First-principles data

With r2SCAN with hybrid band edges, we obtain for a film of amorphous Be0.9Y0.1O1.05 on 4H-SiC (remark: a learned potential made the glass) a valence-edge offset (barrier for holes) of 2.71 eV.
With r2SCAN with HSE06 band edges, we obtain for a W3Mn gate on amorphous HfSiO4 (remark: a learned potential made the glass; doubtful) a p-type Schottky barrier of 4.54 eV.
Calculations on a film of amorphous Si0.7Y0.3O1.85 on 4H-SiC with r2SCAN with hybrid band edges (remark: a learned potential made the glass) yield a valence-edge offset (barrier for holes) of 2.71 eV.
Calculations on a SbZr gate on amorphous HfO2 with r2SCAN with HSE06 band edges (remark: a learned potential made the glass; doubtful) yield a p-type Schottky barrier of 4.17 eV.
With r2SCAN with HSE06 band edges, we obtain for a Zn3Nb gate on amorphous SiO2 (remark: a learned potential made the glass; doubtful) a p-type Schottky barrier of 5.38 eV.
With r2SCAN+rVV10 with HSE06 band edges, we obtain for monolayer Bi2Te3 on In(001) (remark: this method failed a lab check: a barrier's change between two contacts, against spectra) a p-type Schottky barrier of 1.43 eV.
Calculations on a SbTa gate on amorphous SiO2 with r2SCAN with HSE06 band edges (remark: a learned potential made the glass; doubtful) yield a p-type Schottky barrier of 4.83 eV.
With r2SCAN with HSE06 band edges, we obtain for Tc3Y on amorphous ZrO2 (remark: a learned potential made the glass; doubtful) a p-type Schottky barrier of 4.22 eV.